EAM (force field) run on Ti₄Co₇Ni (P2/m) (remark: doubtful: the cell and its end members may not have kept one structure) finished: alloy formation enthalpy from the Fd3̄m parent compounds TiCo₂ and TiNi₂ = 0.092 meV/atom
PET-OMAD-S (machine-learned potential) run on TiIrPt (P6₃/mmc) (remark: without LO-TO splitting) finished: highest-frequency Γ mode without LO–TO splitting = 276 cm^-1